Simulation summary

r²SCAN+rVV10 run on antipolar orthorhombic (Pbca) HfO2 with Ce on 12.5% of the cation sites, with the dopants filling adjacent cation planes in turn, normal to the polar phase's c axis, σ = 0, Hf28Ce4O64 supercell finished: mean Bader charge of Ce = 2.41 e, mean Bader charge of Hf = 2.73 e, mean Bader charge of O = -1.34 e
r²SCAN+rVV10 run on m-phase Hf0.5Zr0.5O2 (P21/c) with a cerium content of 3.12% of all cations, relaxed lattice parameters and positions (zero stress), one Zr16Hf15CeO64 SQS, no configurational averaging finished: mean Bader charge of Ce = 2.41 e, mean Bader charge of Hf = 2.72 e, mean Bader charge of Zr = 2.68 e, mean Bader charge of O = -1.35 e
r²SCAN+rVV10 run on polar orthorhombic (Pca21) Hf0.25Zr0.75O2 with Ce on 6.25% of the cation sites, stress-free, one quasi-random Zr23Hf7Ce2O64 cell finished: mean Bader charge of Ce = 2.41 e, mean Bader charge of Zr = 2.69 e, mean Bader charge of Hf = 2.73 e, mean Bader charge of O = -1.34 e
r²SCAN+rVV10 run on polar orthorhombic (Pca21) HfO2 with Ce on 6.25% of the cation sites, (111) film at -1% biaxial strain, one quasi-random Hf30Ce2O64 cell finished: mean Bader charge of Ce = 2.41 e, mean Bader charge of Hf = 2.73 e, mean Bader charge of O = -1.35 e
r²SCAN+rVV10 run on antipolar Pbca-Hf0.5Zr0.5O2 with 6.25% of the host cations replaced by cerium, coherent with the (111) plane of the polar phase at +1% biaxial strain, in its own most stable orientation, one SQS supercell (Hf15Zr15Ce2O64) finished: mean Bader charge of Ce = 2.42 e, mean Bader charge of Hf = 2.73 e, mean Bader charge of Zr = 2.69 e, mean Bader charge of O = -1.35 e
r²SCAN+rVV10 run on monoclinic ZrO2 (space group P21/c) with 12.5% Ce on the cation sublattice, the dopants stacked plane by plane in adjacent cation planes perpendicular to the c axis of the polar phase, σ = 0, Zr28Ce4O64 supercell finished: mean Bader charge of Ce = 2.40 e, mean Bader charge of Zr = 2.68 e, mean Bader charge of O = -1.32 e
r²SCAN+rVV10 run on polar orthorhombic (Pca21) Hf0.5Zr0.5O2 with Ce on 12.5% of the cation sites, (001) thin film under 0% biaxial strain, one quasirandom Hf14Zr14Ce4O64 supercell finished: mean Bader charge of Ce = 2.41 e, mean Bader charge of Hf = 2.73 e, mean Bader charge of Zr = 2.69 e, mean Bader charge of O = -1.34 e
r²SCAN+rVV10 run on P42/nmc tetragonal ZrO2 containing 3.12% cerium on the metal sites, relaxed lattice parameters and positions (zero stress), one Zr31CeO64 SQS, no configurational averaging finished: mean Bader charge of Ce = 2.42 e, mean Bader charge of Zr = 2.70 e, mean Bader charge of O = -1.34 e
r²SCAN+rVV10 run on antipolar Pbca-ZrO2 with 6.25% of the host cations replaced by cerium, coherent with the (111) plane of the polar phase at +2% biaxial strain, in its own most stable orientation, one SQS supercell (Zr30Ce2O64) finished: mean Bader charge of Ce = 2.42 e, mean Bader charge of Zr = 2.69 e, mean Bader charge of O = -1.34 e
r²SCAN+rVV10 run on P42/nmc tetragonal Hf0.25Zr0.75O2 containing 3.12% cerium on the metal sites, relaxed lattice parameters and positions (zero stress), one Zr24Hf7CeO64 SQS, no configurational averaging finished: mean Bader charge of Ce = 2.42 e, mean Bader charge of Zr = 2.70 e, mean Bader charge of Hf = 2.74 e, mean Bader charge of O = -1.35 e
r²SCAN+rVV10 run on m-phase Hf0.5Zr0.5O2 (P21/c) with a cerium content of 9.38% of all cations, relaxed lattice parameters and positions (zero stress), one Zr15Hf14Ce3O64 SQS, no configurational averaging finished: mean Bader charge of Ce = 2.41 e, mean Bader charge of Hf = 2.72 e, mean Bader charge of Zr = 2.68 e, mean Bader charge of O = -1.34 e
r²SCAN+rVV10 run on polar orthorhombic (Pca21) HfO2 with Ce on 18.8% of the cation sites, relaxed lattice parameters and positions (zero stress), one Hf26Ce6O64 SQS, no configurational averaging finished: mean Bader charge of Ce = 2.41 e, mean Bader charge of Hf = 2.73 e, mean Bader charge of O = -1.34 e
r²SCAN+rVV10 run on antipolar orthorhombic (Pbca) Hf0.5Zr0.5O2 with Ce on 37.5% of the cation sites, stress-free, one quasi-random Ce12Hf10Zr10O64 cell finished: mean Bader charge of Ce = 2.41 e, mean Bader charge of Hf = 2.73 e, mean Bader charge of Zr = 2.69 e, mean Bader charge of O = -1.30 e